With HSE06, we obtain for MgThO3 (space group R3c) a calculated minimum direct band gap of 6.28 eV.
Calculations on Cl3H3O (space group C2/m, monoclinic) with r²SCAN+D4 yield a calculated minimum direct band gap of 3.03 eV.
Calculations on AsHgO3 (space group P-31m, trigonal) with PBE yield a calculated minimum direct band gap of 1.30 eV.
With HSE06, we obtain for Br3CdTl (space group Pnma, orthorhombic) a calculated minimum direct band gap of 3.73 eV.